Simulation summary

formula & symmetry & system & method & remark & result \\
\hline
La3FeGa3Ge2 & P31m & neutral interstitial La (La_i), calculated in a cell of 27 atoms & HSE12s & - & DOS near EF (about ±0.4 eV) 0.363 states/eV per atom \\
Y5PdAl4 & P4/mmm & neutral Y-site vacancy (VY) (site 1 of 3), calculated in a cell of 40 atoms & PBEsol & - & DOS near EF (about ±0.4 eV) 0.573 states/eV per atom \\
Pd2Au3In3 & P31m & Cd substituting for Au, 1 in 9 & r2SCAN+SOC & doubtful & DOS near EF (about ±0.4 eV) 0.247 states/eV per atom \\
HfTiN & C2/m & neutral Ti-on-Hf antisite, 36-atom cell & HISS & - & DOS near EF (about ±0.4 eV) 0.454 states/eV per atom \\
TiCrP8 & C2 & - & AM05 & - & DOS near EF (about ±0.4 eV) 0.418 states/eV per atom; spin polarization P close to the Fermi level -18.81 %; largest atomic spin magnetic moment 0.707 μB \\
Sc4AgAl3 & Pmmm & neutral Sc on the Al site (ScAl) (site 1 of 2), calculated in a cell of 32 atoms & LDA & - & DOS near EF (about ±0.4 eV) 0.848 states/eV per atom \\
Pd8AgZn2 & C2/m & neutral Pd-site vacancy (VPd) (site 2 of 4), calculated in a cell of 33 atoms & HSE06 & - & DOS near EF (about ±0.4 eV) 0.488 states/eV per atom \\
SnGe4 & Cm & Bi substituting for Sn (site 1 of 2), 1 in 6 & mBEEF & - & DOS near EF (about ±0.4 eV) 0.150 states/eV per atom \\
La2Rh5B4 & Fmmm & - & LAK & - & DOS near EF (about ±0.4 eV) 0.314 states/eV per atom \\
Nb6WZn & I4/mmm & neutral Nb vacancy (8-fold site), 32-atom cell & PBEsol & - & DOS near EF (about ±0.4 eV) 0.998 states/eV per atom \\
beta-strontium disilicide & - & - & r2SCAN & - & DOS near EF (about ±0.4 eV) 0.282 states/eV per atom \\
Hf2TiTe6 & P-3m1 & Se dopant on a Te site (SeTe) (site 1 of 3), site fraction 1/24 & HISS & - & DOS near EF (about ±0.4 eV) 0.139 states/eV per atom \\
CrB-type niobium monoboride & - & Ir dopant on a Nb site (IrNb), site fraction 1/14 & MS-B86bl & - & DOS near EF (about ±0.4 eV) 0.322 states/eV per atom \\
AgNiTe2 & R-3m & Mg dopant on an Ag site (MgAg), site fraction 1/7 & r2SCAN+rVV10 & - & DOS near EF (about ±0.4 eV) 0.547 states/eV per atom \\
BaPtGaSn2 & I4mm & K substituting for Ba, 1 in 5 & PBEsol & - & DOS near EF (about ±0.4 eV) 0.398 states/eV per atom \\
TaVAl & Imma & neutral Ta on the vanadium site (Ta_V), calculated in a cell of 36 atoms & HSE06 & - & DOS near EF (about ±0.4 eV) 0.549 states/eV per atom \\